MgCd2Te3 (magnesium cadmium telluride) in C2 was studied in GGA-PBEsol, where its lattice constant a equals 7.799 Å, its lattice constant b equals 4.477 Å, its lattice constant c equals 10.32 Å, its density equals 5.822 g/cm³ and its mean distance to the nearest neighbour equals 2.824 Å. intermetallic ScTiPd6 in P4/mmm (+2% biaxial strain parallel to (001)) was studied in r²SCAN, where its lattice constant a equals 4.017 Å, its lattice constant c equals 7.687 Å, its density equals 9.793 g/cm³, its mean distance to the nearest neighbour equals 2.757 Å, its shortest distance from Ti to its first shell of neighbours equals 2.734 Å and its longest distance from Ti to its first shell of neighbours equals 2.840 Å. Within r²SCAN, BaAuP (barium gold phosphide) in P-6m2 (+1.5% [0001] uniaxial strain) is found to have a lattice constant a of 4.402 Å, a lattice constant c of 13.92 Å, a density of 7.788 g/cm³, a mean distance to the nearest neighbour of 2.840 Å, a shortest distance from P to its first shell of neighbours of 2.542 Å and a longest distance from P to its first shell of neighbours of 2.542 Å. Within r²SCAN, Y2CoCuO6 in R-3 is found to have a lattice constant a of 5.401 Å, a lattice constant c of 12.48 Å, a density of 6.261 g/cm³ and a mean distance to the nearest neighbour of 1.968 Å. TiNbPd8 in P4/m (at 2 GPa) was studied in r²SCAN, where its lattice constant a equals 6.240 Å, its lattice constant c equals 3.835 Å, its density equals 11.03 g/cm³, its mean distance to the nearest neighbour equals 2.737 Å, its shortest distance from Ti to its first shell of neighbours equals 2.730 Å and its longest distance from Ti to its first shell of neighbours equals 2.798 Å. intermetallic Ru3Ir3Co in Cm (parallel spin configuration) was studied in GGA-PBEsol, where its lattice constant a equals 4.626 Å, its lattice constant b equals 2.671 Å, its lattice constant c equals 15.16 Å, its density equals 16.73 g/cm³ and its mean distance to the nearest neighbour equals 2.619 Å. intermetallic TiTaIrNi5 in Pmm2 was studied in r²SCAN, where its lattice constant a equals 3.649 Å, its lattice constant b equals 3.712 Å, its lattice constant c equals 7.242 Å, its density equals 12.10 g/cm³, its mean distance to the nearest neighbour equals 2.551 Å and its shortest distance from Ir to its first shell of neighbours equals 2.568 Å. Within r²SCAN, InSbTe2 in R-3m is found to have a lattice constant a of 4.477 Å, a lattice constant c of 22.21 Å, a density of 6.356 g/cm³ and a mean distance to the nearest neighbour of 3.153 Å.